Calculated properties

Compound, Space group, System, Theory, Remark, Result
pre-reactive complex for gas-phase ligand exchange between InH2F and AlH3 to form InH3 and AlH2F, -, spin singlet, PBE0-D3(BJ)//ωB97X-D3(BJ), not checked against measurements, relative enthalpy ΔH at 298 K (isolated reactants taken as zero) -98.7 kJ/mol
low quartz (SiO2), -, "complex formed by Ge replacing Si and S replacing O, charge -1, spin 1/2, about C1 symmetry, nucleus: S with 1 Si at 2.03 Å and 1 Ge at 2.39 Å, part of the defect, 2.39 Å from the atom with the most spin", r2SCAN on HSE06 geometries, "a lower, rearranged state exists", e²Qq/h of ³³S 19.7 MHz; atomic spin population (Voronoi partitioning) 0.307 electrons
"Ge(100)-(2×1), with one Cl on each dimer atom", -, "etch step (*Ge)2GeCl2 + H2O(g) → (*Ge)GeCl2(OH) + *GeH (H2O breaking the Ge-Ge back bond; once the site has reacted with 1 Cl2), 1.28 nm² cell", RPBE//r2SCAN+rVV10, r2SCAN+rVV10 missed its lab check on barriers; a higher saddle may lie on the way; includes the strain of a crowded layer; the saddle covers only a later part of the step, barrier height ΔE‡ above the adsorbed pre-reaction complex 0.44 eV; transition-state energy relative to the separated reactants 0.69 eV; overall forward barrier (maximum energy rise between any two states in reaction order) 0.69 eV
RuSi, Pm-3m, "Co dissolved, rich limits from the elemental reference phases or the onset of spontaneous vacancy formation, neglecting secondary compound phases", optB86b-vdW on r2SCAN geometries, the same calculation in r2SCAN missed its lab check; a structure wasn't relaxed in its final electronic state; may not be converged with the cell's size; this route is in doubt, "activation energy for Si-vacancy-mediated diffusion at equilibrium under Ru-rich conditions, referenced to the most stable site 3.27 eV; equilibrium activation energy Q for diffusion via Si vacancies in the Si-rich limit, measured from its lowest-energy site 5.07 eV"
FE Hf0.5Zr0.5O2(111) (Pca2_1) between (111)-oriented iridium plates with no voltage across them, -, "6 cation planes thick, ordered alloy, fcc Ir strained to fit the film, abrupt single-domain model, polarization counted from cubic fluorite, polarized from bottom to top, with one O vacancy in the outermost layer at the top interface, one per 45 Å², neutral cell", r2SCAN+rVV10, not checked against measurements, "E_f(vacancy) (vs. O2 at 0 K, uncorrected) 3.41 eV; electrons transferred from defect to bottom-electrode atoms (Bader) -0.01; defect-induced Bader electron gain of the top electrode's own atoms 0.92"
H transfer to the surface (Si3H8* → SiH3SiHSiH3* + H*) on the Si-terminated NiSi2(111) slab with a preadsorbed Cl layer of 8.7 atoms nm⁻², -, periodic surface cell of 1.15 square nanometres, harmonic transition-state theory on RPBE//rev-vdW-DF2, "the surface itself rearranges; the reactant is unbound in this method, so this means little", log10 of the forward rate coefficient in s⁻¹ at 200 °C -16.8; log10 of the forward rate coefficient in s⁻¹ at 300 °C -11.8; log10 of the forward rate coefficient in s⁻¹ at 400 °C -8.4
a single Ru adatom on Ta(110) with Mg in a quarter of its top layer, -, -, transition-state theory on PBEsol, "not checked against measurements; the search for paths was incomplete; the adatom is metastable, as it's lower once it enters or rearranges the surface; a saddle lies slightly off the traced path; the added element's arrangement is assumed; the prefactor is assumed, and may be tenfold off", exchange rate per path with a surface atom at 25 °C 0.00016 s⁻¹; exchange rate per path with a surface atom at 100 °C 0.42 s⁻¹; exchange rate per path with a surface atom at 250 °C 3800 s⁻¹; exchange rate per path with a surface atom at 400 °C 620000 s⁻¹
"F-adsorbed Si(111) (θ = 2.6 F/nm², clean starting surface: 2×2 with adatoms and rest atoms)", -, "reaction HF(g) → F(surface) + 1/2 H2(g), in-plane supercell area: 1.53 nm2", r2SCAN+rVV10, "this method missed its lab check on metals; a rebuilt layer, which a real surface needn't reach", average reaction energy from zero to this coverage -2.12 eV
Si2N2O, Cmc21, "Cr on Si's site, charge -1, spin 3/2, about C1 symmetry, nucleus: O with 1 Si at 1.59 Å and 1 Cr at 1.84 Å, 1.84 Å from the atom with the most spin", PBEsol on HSE06 geometries, -, ¹⁷O isotropic hyperfine coupling constant 1.66 MHz; ¹⁷O dipolar hyperfine coupling T (A∥ = a_iso + 2T) -2.84 MHz; quadrupolar coupling constant χ of oxygen-17 -2.66 MHz; atomic spin population (Voronoi partitioning) 0.072 electrons
non-defective Si-O bond near the interface of a HfO2/SiO2 bilayer on Si(110), -, "1.0 Å into the amorphous SiO2 from interface 1, the upper (110) face of Si against SiO2, total charge 0, reaction: among the atoms of Si-O + H2O, a step that breaks O-H and forms O-H, O-Hf and Si-O", r2SCAN+rVV10, one path at one site in one model; a more direct path may be much lower; may include a change elsewhere in the stack; not checked against measurements, Ea (forward) 0.69 eV; reverse activation energy 0.36 eV
3-layer stack of α-In2Se3-type In2S3 (fourfold side down) in AbBcA BcCaB CaAbC stacking, -, "stacking listed bottom to top, anions in uppercase", r2SCAN+rVV10, "not checked against measurements; rough, as the gap is nearly or fully closed; a negative gap means that bands overlap", calculated band gap -0.04 eV
hydroxylated (0001) surface of hexagonal La2O3 with 10.0 OH groups per nm², -, "surface O atom (bonded to H and 2 La, and to In of the adsorbate; donating an H bond to O; 0.2 Å above the adsorbate-free surface's top heavy atom) beside the adsorbed product of the step O-H* + InMe3 → O-InMe2* + CH4, adsorbate coverage of 0.83 per nm²", PBEsol ΔSCF on r2SCAN+rVV10 geometries, "its lab check passed, but had no case like this; one of several forms of this termination; the surface is metastable, as it has a lower form; the substrate's O line converged slowly; the product may have lower forms; a little less sure, as it converged slowly", O 1s CLS relative to the substrate component 2.10 eV
dissociation of adsorbed H2O into adsorbed OH and H on Mo(321) with 2.4 preadsorbed Cp ligands per nm², -, periodic surface cell of 1.67 square nanometres, RPBE//rev-vdW-DF2, the layer has a lower arrangement that the search missed; the clean surface's cell may differ in width, "transition-state destabilization relative to the clean surface, both energies referenced to the gas (positive = less stable) 0.34 eV"
Si4O5N2/Si(001) stack, -, Si atom (bonded to 2 O at 1.64 to 1.65 Å and 2 Si at 2.28 to 2.32 Å; bonded to the added O; 1.2 Å into the Si from the interface) at interstitial O (charge 0; 0.5 Å into the Si from the interface) in a stack, HSE06 hybrid DFT, one small model of the interface, ground-state Si partial charge from intrinsic atomic orbitals 1.02 e
splitting of chemisorbed Al(CH3)2Cl into adsorbed Al(CH3)2 and a chlorine adatom on Al-terminated Ni2Al3(10-11), -, -, RPBE//rev-vdW-DF2, this method puts whole depositions too far uphill, reaction energy at infinite separation of the adsorbed species -0.14 eV
TaN(001)/amorphous Al2O3/TaN(001) with an excess of 4.8 O atoms nm⁻², -, Al atom (bonded to 1 F at 1.71 Å and 3 O at 1.75 to 1.79 Å; bonded to the added F; 3.5 Å into the amorphous Al2O3 from the electrode's outer plane) at interstitial F (2.0 Å into the amorphous Al2O3 from the electrode's outer plane) in a stack, LAK ΔSCF on r2SCAN geometries, "atoms' shifts narrowly missed their lab check; one small model of the interface; the stack has a lower, rebuilt form; the oxide's binding energies are probably too high", Fermi-level-referenced Al 2p binding energy (calibrated with one measured line) 76.12 eV
reactant complex of the gas-phase ligand exchange Rh(EtCp)(cod) + Al(CH3)3 → Rh(CH3)(cod) + Al(EtCp)(CH3)2, -, "singlet; cod: 1,5-cyclooctadiene", ωB97X-D3(BJ), -, r_Rh–C (bond cleaved in the reaction) 2.20 Å; Mayer bond order of the Rh–C bond broken in the reaction 1.69; r_Al–C (bond cleaved in the reaction) 1.96 Å; Mayer bond order of the Al–C bond broken in the reaction 1.06; Rh-C bond distance (bond that forms during the reaction) 5.14 Å; MBO of the Rh–C bond that forms in the reaction 0.00
GaN(0001) with 3 F per 4 outermost Ga atoms, -, "etch step *GaF + *N + HF(g) + HF(g) → *GaF-F + *N-H + HF(g), where F is shared with Ga (HF splitting its H-F bond over GaF and N, with a second HF as the proton's relay), starting geometry around one N atom: N-Ga bonds of 1.95, 1.97, 1.98 and 1.99 Å, in a cell of 1.05 nm²", r2SCAN+rVV10, not checked against measurements; other bonds change too; the polar slab has an unscreened field, energy of the separated products relative to the separated reactants -0.96 eV
wurtzite AlN, P6_3mc, "complex formed by Hf replacing Al and Y replacing Al, charge -1, spin 1, about Cs symmetry, nucleus: Y with 5 N at 2.18 to 2.97 Å, part of the defect, 2.92 Å from the atom with the most spin", PBEsol on HSE06 geometries, "hardly checked against measurements for such a metal; the orbital term is left out, and may be large; the isotropic part lacks core polarization", A_iso(⁸⁹Y) -15.0 MHz; ⁸⁹Y dipolar hyperfine coupling constant T (A∥ = A_iso + 2T) -3.23 MHz
the fourth transition state in the aqueous cleavage of the Sc-O bond of Sc(OH)F(H2O)-OSc(OH)2(H2O) (a cluster model of Sc2O3) by HF2⁻, -, "3 further explicit waters, etchant at 1 mol/L, a path on which the metal first binds the new group; at this point: Sc-O breaks", B3LYP-D4/C-PCM, -, Sc-O bond distance (bond to the leaving group) 2.808 Å; imaginary-mode frequency νi (magnitude) 47 cm-1
bare RuAl (110) substrate, -, "C atom (bonded to H, 2 C and Pt, and to Al of the surface) of intact adsorbed Pt(MeCp)Me3, adsorbate coverage of 1.00 per nm²", PBEsol ΔSCF on r2SCAN+rVV10 geometries, "its lab check passed, but had no case like this; partly dissociated, with a bond stretched by over 18%; at best metastable, as a reacted form is lower", "C 1s BE (vs. EF, one-point calibration to experiment) 283.86 eV"
zinc-blende AlAs, F-43m, "Ti on Al's site, net spin 0 μB at charge +1 and 1 μB at charge 0", HSE06 hybrid DFT, "such barriers missed their lab check, and real ones can be far lower", "classical e⁻ capture barrier (CCD curve crossing, q_initial = +1) 2.48 eV; non-radiative electron-capture barrier by Marcus theory, starting from charge state +1 2.16 eV; hole capture barrier Eb (classical, CCD, initial charge state q = 0) 0.32 eV; activation barrier for capture of a hole at charge 0, Marcus model 0.30 eV"
wurtzite ZnO, P63mc, "Ag on Zn's site next to N on O's site, charge +3, spin 1/2, about Cs symmetry, nucleus: Zn with 3 O at 1.89 to 1.93 Å, 2.82 Å from the atom with the most spin, mean of 2 alike", DD-PBE0 on HSE06 geometries, -, CQ(⁶⁷Zn) 55.0 MHz; atomic spin population (Voronoi partitioning) 0.009 electrons
glassy In2O3, -, "In atom (bonded to 4 O and 1 H; to 5 O without the defect; 2.37 Å from the defect) at an O vacancy holding one H (charge +1; as H on metal; the missing O was bonded to 4 In; nearest metals In at 2.0 Å, In at 2.3 Å, In at 2.4 Å, In at 2.8 Å and In at 4.0 Å)", r2SCAN meta-GGA, "such values missed their lab check, which had only other elements; a learned potential made the glass", C_Q(¹¹⁵In) -234 MHz; EFG asymmetry parameter η 0.19